Calculated properties

- gas-phase dissociation TiCl3(OMe) → TiCl2(OMe) + Cl: ωB97M-V//ωB97X-D3(BJ) (remark: not checked against measurements) BDE(0 K) 3.79 eV